Computed values

PtScY [No. 62], element: Sc
functional: PBE
field gradient Vzz at Sc: 1.32 10²¹ V/m²
asymmetry η of the gradient at Sc: 0.63
quadrupole coupling of ⁴⁵Sc: 7.02 MHz
frequency of ⁴⁵Sc's highest NQR line: 1.44 MHz